DFT results

formula; case; theory; remark; desorption energy of the etch product [eV]
Mo(110) with an adatom; reaction Mo(hfac)* → Mo(hfac)(g) at the added Mo atom (originally bonded to 4 Mo), 1.75 nm² surface cell; RPBE//r2SCAN+rVV10; "not checked against measurements; a state may be metastable"; 4.24